Lu<sub>4</sub>Al<sub>3</sub>N<sub>7</sub> (R3m, No. 160) by hybrid DFT (HSE06) => calculated direct band gap 2.089 eV, hole effective mass m<sub>h</sub>* harmonically averaged over directions 0.380 m_e
LiSr<sub>2</sub>AgO<sub>4</sub> (P4/mmm, No. 123) by B3PW91 => calculated direct band gap 2.589 eV
SnPt<sub>2</sub>S<sub>4</sub>Se<sub>2</sub> (P3m1, No. 156), -1.5% uniaxial strain along [1-100] by DD-PBE0 => calculated direct band gap 1.413 eV
ZnSiPSb (Cc, No. 9), +1.5% biaxial strain in the (001) plane, other dimensions held by HISS+SOC => calculated direct band gap 1.592 eV